Computed values

| formula | space group | theory | remark | E_f [eV atom⁻¹] | observed |
|---|---|---|---|---|---|
| α-cristobalite silicon dioxide | P41212, No. 92 | RPBE | doubtful: it includes the strain energy of another functional's geometry | -2.66 | formation enthalpy -909 kJ/mol (α-cristobalite, 298 K) |